We ran transition-state theory on r2SCAN+rVV10 on the reaction Si-OH + H2O → Si-OH + H2O of one molecule with one Si-OH bond in amorphous Si36O75H6 cell representing SiO2 with one OH per six silicon atoms (for cleavage of one typical Si–O bond of length 1.6 Å, Si center bound to 4 O, departing O bound to 1 H and 1 Si, Si–O–H angle 126°) (remark: not checked against measurements; the glass is a bond-switching model; other bonds change too; may be several orders of magnitude too high; includes the molecule's move from another atom, where it may react more easily; no tunnelling or back reaction) and found that its decadic logarithm of the rate coefficient in s⁻¹ for a molecule in the site neighbouring the bond at 25 °C is 0.6.
When Mn substituting for Zr in monoclinic ZrO2 in No. 14 (lowest formation energy configuration for each q) is calculated with HSE06 (remark: not checked against measurements), the (-/2-) double acceptor level above the valence band is 2.80 eV, the linear pressure coefficient of ε(-1/-2) − E_VBM is 25 meV/GPa and the shift per unit pressure of the (-1/-2) trap depth measured from the conduction band edge, EC − ET is -29 meV/GPa.
We ran optB88-vdW//rev-vdW-DF2 on the reaction 2 Ni(CO)4(g) + SiH4(g) → Ni2Si(s) + 8 CO(g) + 2 H2(g) (remark: this method missed its lab check, putting depositions too far uphill) and found that its reaction energy without zero-point or thermal corrections is 3.92 eV, its ΔG at 200 °C with each gas at 1 bar is -0.92 eV, its ΔG at 300 °C with each gas at 1 bar is -1.84 eV and its ΔG at 400 °C with each gas at 1 bar is -2.75 eV.
We ran B2GP-PLYP-D3(BJ)//ωB97X-D3(BJ) on the gas-phase ion-pair formation e⁻ + Ru(CO)3(NCMe) → Ru(CO)2(NCMe)⁻ + CO⁺ + e⁻ (NCMe: acetonitrile) (remark: not checked against measurements) and found that its 0 K thermochemical limit for the reaction is 14.83 eV.